First-principles data

HSE06 gives a (101)-oriented surface of Sr2Ag2In (P4/mbm, #127) (9.4 Å film) a calculated band gap of 0.00 eV. HSE06 predicts that a thin (110)-oriented layer of Fe2CuAl3 (about 8 Å thick, with Au for the outermost Cu) has a calculated band gap of 0.00 eV.